| compound | space group | theory | lowest optical phonon at the zone centre (negative if imaginary) [cm⁻¹] |
|---|---|---|---|
| Ti2N2O | Cmc21 | MACE-MPA-0 (machine-learned potential) | 79.56 |